DFT results

monoclinic TaMoS2Te2 [Pm, monoclinic] by HSE03 -> computed energy gap 0.00 eV
HfTeSe4 [C2/m], sheet, 3 layers by HSE03+SOC -> computed Eg (direct) 0.936 eV, directional harmonic mean hole mass ⟨1/mh*⟩⁻¹ 0.184 m_e
Ti7Co6 [R-3m] by MACE-MPA-0 (machine-learned potential) (remark: without LO-TO splitting) -> highest phonon wavenumber at q = 0 (without LO–TO splitting) 289 1/cm
InSnBi [I4mm], (100) surface, 3.6 Å film by SOGGA (remark: doubtful: it includes the strain energy of another functional's geometry) -> surface formation energy 0.52 J m⁻²
laurionite-type SrHOI, (110) face, 9.2 Å slab by r2SCAN+rVV10 -> EA 2.13 eV
hexagonal Sc6AgTe2 [P-62m, hexagonal], point defect Ag(Sc)× (4-fold site), 27 atoms per supercell by HISS -> N(E) within ~0.4 eV of EF 0.625 states/eV per atom
SrHfIr2Al [I-4m2], Ta substituting for Hf, 1 in 5 by r²SCAN -> substitution energy E_sub 0.60 eV
trigonal Hg3Se2Te [P31m, trigonal] by Stillinger-Weber (force field) -> average volume per atom 29.9 Å³/atom
orthorhombic InGa5Al2N8 [C222, orthorhombic], point defect N(Ga)× (site 2 of 3), 32 atoms per supercell by DD-r2SCANH -> computed largest gap near EF 1.883 eV, computed ε(lowest unoccupied) − ε(highest occupied) 1.883 eV
tetragonal Ni2Cu [I41/amd, tetragonal], (001) face, 10.5 Å slab by PBEsol+DMFT -> largest screened d-shell local moment in the paramagnetic phase 0.666 Bohr magnetons, maximum short-time (τ = 0) d-shell moment 1.023 Bohr magnetons, quasiparticle mass renormalisation 2.975
CuMnGaSeS2 [P1] by HSE (remark: not the ground state) -> maximum spin magnetic moment on a single atom 4.424 Bohr magnetons
tetragonal MgCo2B2 [I4/mmm, tetragonal] by SevenNet-l3i5 (machine-learned potential) -> bulk modulus B 177 GPa
monoclinic Zr4AlGe7 [C2, monoclinic], point defect Al(Ge)× (site 5 of 5), 48-site supercell, all Δμ = 0 relative to the elemental phases by DFT-LDA (remark: doubtful: it includes the strain energy of another functional's geometry) -> E_form 0.25 eV
orthorhombic Cu2InAlS4 [Fmm2, orthorhombic] by r²SCAN -> optical transition energy (median) 5.701 eV
tetragonal RbCuFCl2 [I4/mcm, tetragonal], (100) face, 10.9 Å slab by r²SCAN -> work function Φ 6.34 eV
GaAlIn3BP6 [Cm] by HSE (remark: doubtful: the cell and its end members may not have kept one structure) -> enthalpy of mixing ΔH_mix from the Cm end members GaAl4BP6 and GaIn4BP6 -16.24 meV per atom
rhombohedral GeSi7C2 [R3m, rhombohedral] by r²SCAN -> N(E) within ~0.4 eV of EF 0.074 states/eV per atom
HfSnS4, point defect P(S) (next to 1 Hf and 2 Sn) in a sheet, 6.25% P doping by r²SCAN (remark: doubtful) -> EA 5.83 eV
tetragonal Fe5CoNi4 [P4/mmm, tetragonal], (110) face, 5.2 Å slab by r2SCAN+rVV10 -> work function Φ 4.70 eV
monoclinic CoSi [P21/c, monoclinic], (001) face, 9.0 Å slab by WC -> N(E) within ~0.2 eV of EF 0.483 states/eV per atom
orthorhombic Zr4Nb4Bi3Sb [Amm2, orthorhombic] by GGA-PBEsol -> average volume per atom 21.5 Å³/atom
hexagonal InYGa [P-62m, hexagonal] by GGA-PBEsol -> average volume per atom 22.2 Å³/atom
monoclinic Nb5V [C2/m, monoclinic], (110) face, 6.1 Å slab by r²SCAN -> work function Φ 3.50 eV
fluorite CaF2, point defect O(F), 6.25% O doping by sX-LDA -> computed ε(lowest unoccupied) − ε(highest occupied) 4.062 eV, total spin moment ms of the cell 1 Bohr magnetons, maximum spin magnetic moment on a single atom 0.808 Bohr magnetons
tetragonal Hf2TiCrN4 [I-4m2, tetragonal], (100) face, 8.8 Å slab by r²SCAN -> work function Φ 2.54 eV
MgNi4P2 [R-3m], (11-20) surface, 9.4 Å film by GGA-PBEsol -> N(E) within ~0.2 eV of EF 0.682 states/eV per atom
AgHg2InSe4 [Ama2] by r²SCAN -> computed energy gap 0.00 eV
BaSr3Po4 [Pm-3m] by HSE -> bulk modulus B 30 GPa
tetragonal CaAl2Te4 [P4/nbm, tetragonal], (100) face, 12.0 Å slab by HSE -> surface formation energy 0.14 J m⁻²
rhombohedral Mg2Cd3SSe4 [R3m, rhombohedral], (11-20) face, 4.2 Å slab by DFT-LDA -> computed Eg (direct) 2.487 eV
monoclinic La3Al4Ge2 [C2/m, monoclinic] by PET-OMat-S (machine-learned potential) -> bulk modulus B 67 GPa
scheelite-type BaWO4 [I41/a], Bi substituting for W, 1 in 4 by DFT-LDA -> total spin moment ms of the cell 1.001 Bohr magnetons, maximum spin magnetic moment on a single atom 0.183 Bohr magnetons